DFT results

crystal; space group; case; theory; result
Sr2DyMoO6; P21/c; -; r2SCAN+U; "elastic constant (C11) 228 GPa; elastic constant (C12) 126 GPa; elastic constant (C13) 98.0 GPa; elastic constant (C22) 222 GPa; elastic constant (C23) 88.0 GPa; elastic constant (C33) 243 GPa"
orthorhombic Ba₂Cl₃H; Ibam, orthorhombic; -; r2SCAN + spin-orbit coupling; r2SCAN gap with the coupling 4.53 eV
RbSmMo2O8; Pbcn; -; r²SCAN; "nearest neighbours (Mo–O) 1.72 Å; nearest neighbours (Sm–O) 2.34 Å; nearest neighbours (Rb–O) 2.85 Å"
monoclinic Ba₂IO₂SSb; P2₁/m, monoclinic; -; r²SCAN; r2SCAN gap without the coupling 2.92 eV
CuMgP2O7; P-1; -; r2SCAN+U; "mean Bader basin volume (Cu) 10.3 Å³; mean Bader basin volume (Mg) 4.7 Å³; mean Bader basin volume (P) 2.7 Å³; mean Bader basin volume (O) 13.9 Å³"
monoclinic C₃H₅F₅O₂S; P2₁/c, monoclinic; -; r2SCAN+rVV10; "field gradient Vzz (S) -11.5 ×10²¹ V/m²; field gradient's asymmetry (S) 0.04; quadrupole coupling size (S) 19.3 MHz; highest NQR line (S) 9.64 MHz"
monoclinic CaCuScTe₃; P2₁/m, monoclinic; -; r2SCAN+rVV10; calculated least direct gap with spin-orbit coupling 0.30 eV
Sc6Fe2Pt; Immm; -; r²SCAN; net magnetic moment 0.00 μB per atom
cubic MgO₆Sr₂Ta; Fm3̄m, cubic; -; r²SCAN; "colour CIELAB (L*) 28; colour CIELAB (a*) -3; colour CIELAB (b*) -11; colour CIELAB (C*) 11"
cubic Fe₄Ga₄La₃; I4̄3m, cubic; -; r²SCAN; "states at the Fermi level per eV per atom of its element (La 5d) 0.53; states at the Fermi level per eV per atom of its element (La 4f) 0.053; states at the Fermi level per eV per atom of its element (Fe 3d) 0.51; states at the Fermi level per eV per atom of its element (Ga 4s) 0.011; states at the Fermi level per eV per atom of its element (Ga 4p) 0.28"
AuRuF6; C2/m; 99Ru Mössbauer spectrum; r2SCAN+rVV10; "isomer shift against Ru metal (Ru) -0.05 mm/s; quadrupole coupling (Ru) 0.60 mm/s; field gradient Vzz (Ru) 7.73 ×10²¹ V/m²; field gradient's asymmetry (Ru) 0.36"
TlCoVS3; P21/m; -; r²SCAN; "electron mass (along a) 1.8 m_e; electron mass (along b) 3.6 m_e; electron mass (normal to the ab plane) 7.3 m_e"
tetragonal Al₄CuGa₃Sr₂; P4̄m2, tetragonal; -; r²SCAN; resistivity times mean free path along worst axis 54.2 ×10⁻¹⁶ Ω m²
orthorhombic PdSe₃Y₄; Cmmm, orthorhombic; -; r²SCAN; mean interband ε2 from 800 to 2500 nm 21
MgPtAl3; P21/m; -; r²SCAN; formation energy -0.56 eV per atom
Ni5Ga2Sn; I4/mmm; -; r²SCAN; states at Fermi level with spin-orbit coupling 0.48 per eV per atom
rhombohedral Cs₂O₆Se₂Sr; R3̄m, rhombohedral; -; r²SCAN; r2SCAN gap without the coupling 4.81 eV
Ba2AgF6; Cmce; -; HSE06; calculated least direct gap 2.88 eV
RbLiPaSe3; Cmcm; -; r2SCAN+rVV10; net magnetic moment 0.00 μB per atom
Ba2RhAu; P21/m; -; r²SCAN; "shear modulus 13.5 GPa; Young's modulus 35.8 GPa; Poisson ratio 0.32; density 7.77 g/cm³; hydrostatic bulk modulus 33.2 GPa; universal anisotropy index 0.30"
triclinic C₉H₄Cl₃IO; P1̄, triclinic; -; r2SCAN+rVV10; mean electron effective mass 3.30 electron masses
monoclinic CoMn₂O₄Si; Cm, monoclinic; -; r2SCAN+U; "electron density of states mass 0.87 m_e; effective density of conduction states at 300 K 2e+19 per cm³; distance to the next conduction band of its spin 1.16 eV; hole mass 3.4 m_e; hole density of states mass 7.8 m_e; effective density of valence states at 300 K 5.5e+20 per cm³"
trigonal EuO₂S₂SrZn₂; P3m1, trigonal; -; r²SCAN; net magnetic moment 0.87 μB per atom
orthorhombic AlRbSe₂; Fddd, orthorhombic; -; r2SCAN + spin-orbit coupling; "valence spin splitting 0.00 meV; valence spin splitting coefficient α 0.00 eV Å; conduction spin splitting 0.00 meV; conduction spin splitting coefficient α 0.00 eV Å"
rhombohedral Br₈La₆Se; R3̄, rhombohedral; -; r2SCAN+rVV10; states at the Fermi level 0.54 per eV per atom
monoclinic Ba₂CoO₆Pd; C2/m, monoclinic; -; r2SCAN+U; volume 13.5 Å³ per atom
hexagonal AlNd₃NiS₇; P6₃, hexagonal; -; r²SCAN; mean spins with what they induce (Ni) 1.92 μB
C4H4O2; P-1; -; r2SCAN+rVV10 shifted to the HSE06 gap; "refractive index at 589 nm (at 25° from b) 1.46; refractive index at 589 nm (at 22° from c) 1.61; refractive index at 589 nm (at 49° from a) 2.06"
Cr2NiRh; P4/mmm; -; r²SCAN; "mean Bader charge (Cr) 0.70 e; mean Bader charge (Ni) -0.46 e; mean Bader charge (Rh) -0.94 e"
monoclinic RhSi₂Ta₂; C2/m, monoclinic; -; r²SCAN; mean interband ε2 from 800 to 2500 nm 37
triclinic C₉H₉ClCuN₅; P1̄, triclinic; -; r2SCAN+rVV10; "shear modulus 9.5 GPa; Young's modulus 24.8 GPa; Poisson ratio 0.31; density 1.88 g/cm³; hydrostatic bulk modulus 14.2 GPa; universal anisotropy index 10"
trigonal GaHSiSr; P3m1, trigonal; -; r²SCAN; formation energy -0.51 eV per atom